DFT results

| compound | symmetry | case | method | remark | result |
|---|---|---|---|---|---|
| Nb1 Pt9 Sc2 | P4/mmm | Er_Sc defect, 1 in 4 | r²SCAN | - | spin polarisation near the Fermi level -4.63 %; total spin magnetic moment of the cell 2.977 Bohr magnetons; highest spin magnetic moment among all atomic sites 2.932 Bohr magnetons |
| Heusler NbCo2Al | - | Nb_Co^0 defect, 32-atom cell | r²SCAN | doubtful | spin polarisation near the Fermi level 59.12 % |
| MnPt2Ni9 | P-3m1 | (0001) surface, 18.6 Å film | r²SCAN | doubtful | spin polarisation near the Fermi level -56.26 % |
| Cu5 Ni3 Pt2 | P-6m2 | Au_Pt defect, 25% Au | GGA-PBEsol | doubtful | spin polarisation near the Fermi level -15.94 %; total spin magnetic moment of the cell 1.074 Bohr magnetons |
| As2 Ba1 Fe1 Mn1 | I-4m2 | (100) slab, 7.9 Å film | HSE06 | doubtful | spin polarisation near the Fermi level 20.46 % |
| Ni6 Sn1 Zn1 | P-6m2 | Zn_Ni^0 defect (site 1 of 2), 24-atom cell | HISS | doubtful | spin polarisation near the Fermi level -6.58 %; total spin magnetic moment of the cell 10.43 Bohr magnetons |
| Cd7 O8 Zn1 | P4/mmm | Cu_Cd defect (site 3 of 4), 1 in 14 | GGA-PBEsol | - | spin polarisation near the Fermi level -36.52 % |
| Ni1 Pd3 | - | (0001) slab, about 9 Å thick, with Pt for the outermost Pd | SOGGA | - | spin polarisation near the Fermi level -58.41 %; highest spin magnetic moment among all atomic sites 0.915 Bohr magnetons |